Simulation summary

1. Ti2GaC (R3m, rhombohedral): LDA ΔEf -0.83 eV per atom
2. KAsS2 (P-3m1): RPA@r²SCAN ΔEf -0.65 eV per atom
3. Ge3S5Se (Cm, monoclinic): SCAN+rVV10 (remark: doubtful: it includes the strain energy of another functional's geometry) ΔEf -0.28 eV per atom
4. TaV2Ru3Co3Pt3 (P-1): r²SCAN ΔEf -0.30 eV per atom
5. AuCuAl2O4 (P-6m2, hexagonal): LAK ΔEf -2.25 eV per atom
6. NiAl4Pb (P4/mmm, tetragonal): HSE ΔEf -0.11 eV per atom
7. CaGaAsO (P6_3mc, hexagonal): r²SCAN ΔEf -1.80 eV per atom
8. Sr2Ag8ZnHg (P-6m2, hexagonal): r²SCAN ΔEf -0.20 eV per atom
9. AgZnAlSe3 (Cm, monoclinic): vdW-DF-cx (remark: doubtful: it includes the strain energy of another functional's geometry) ΔEf -0.57 eV per atom
10. Ga5AlP2Sb4 (P3m1, trigonal): rVV10 (remark: doubtful: it includes the strain energy of another functional's geometry) ΔEf -0.15 eV per atom
11. BaAu2Ga (R-3m): AM05 ΔEf -0.54 eV per atom
12. Li4NF (R-3m, rhombohedral): PET-MAD-S 1.6 (machine-learned potential) ΔEf -1.28 eV per atom
13. CuAgGa2O4 (P2/m, monoclinic): r²SCAN ΔEf -1.48 eV per atom
14. CdBi4Sb4Se (R3m): vdW-DF3-opt2 (remark: doubtful: it includes the strain energy of another functional's geometry) ΔEf 0.05 eV per atom
15. Bi2InTe2Se2Cl (Cm, monoclinic): PBEsol+D3 ΔEf -0.48 eV per atom
16. CaBeZn2O4 (I-42m, tetragonal): WC (remark: doubtful: it includes the strain energy of another functional's geometry) ΔEf -2.12 eV per atom